Calculated properties

Calculations on the (10-10) surface of TiNi3Zn2 in P-3m1 (10.6 Å film) with HSE06 hybrid DFT yield a workfunction of 3.88 eV.
Calculations on Ni₃CN in Cmcm, no. 63 with SevenNet-0 (machine-learned potential) yield a compression modulus of 257 GPa.